First-principles data

Q: What does r2SCAN meta-GGA give for LaNiO3 in R-3c (-1.2% uniaxial strain along [1-100]) (remark: doubtful: the differences between the cells may be largely numerical noise or rounding)?
A: The N(E) within ~0.2 eV of E_F is 0.295 states/eV per atom.

Q: What does r2SCAN meta-GGA give for PtCo3Fe4B4 in Amm2?
A: The density is 9.358 g cm⁻³, the average nearest-neighbor distance ⟨d_NN⟩ is 2.088 Å, the unit-cell parameter a is 7.174 Å, the b-axis length is 4.288 Å, the c lattice constant is 7.366 Å and the avg. NN distance at the Pt site (15 neighbors) is 2.563 Å.

Q: What does MS-PBEl give for Sn2Mn2Lu in I4/mmm (remark: not the ground state)?
A: The N(E) within ~0.2 eV of E_F is 0.602 states/eV per atom, the degree of spin polarisation around E_F is -14.30 % and the highest spin moment of any atom is 2.674 μB.

Task: estimate the HSE06+BSE result for Si2H7NS in Cc (-0.75% biaxial strain parallel to (001)) (remark: doubtful: the cells may differ in a second way, such as a distortion that only some of them made, so their differences needn't come from the stated change).
Answer: binding energy E_b of the lowest-energy direct exciton 0.546 eV and n at 589 nm including e–h interaction 2.140